Formula	Symmetry	System	Theory	Remark	Result
Ru₂LaSiAs	I4mm	-	BLYP	-	density of states within about 0.2 eV of the Fermi level 0.486 states/eV per atom
ZrTa2W3	P4/mmm	-	SevenNet-0 (machine-learned potential)	without LO-TO splitting	highest zone-center phonon frequency 179 cm⁻¹
Al₂NP	Pmc2₁	at 4 GPa	DFT (r2SCAN)	-	lowest optical phonon at the zone centre (negative if imaginary) 143.2 cm⁻¹; mean lattice thermal conductivity at 300 K 67.62 W/(m K); mean lattice thermal conductivity at 300 K with a single isotope of each element 67.63 W/(m K)
Al₂ZnRhSr	I4mm	-	HSEsol	-	bulk modulus 72 GPa
Al₂Ga₂Zn₄CaLi	C222	-	hybrid DFT (HSE06)	-	formation energy -0.16 eV per atom
Cd₂GeSiAsP₃	P1	-	PET-OMAD-S (machine-learned potential)	-	transverse speed of sound in a polycrystal 2.704 km/s; elastic Debye temperature 320.1 K
H2As2ZrO6	P-3m1	-	SevenNet-l3i5+D3(BJ) (machine-learned potential)	-	formation energy -1.46 eV per atom
Ag2B	P63/mmc	-	hybrid DFT (HSE06)	-	formation energy 0.87 eV per atom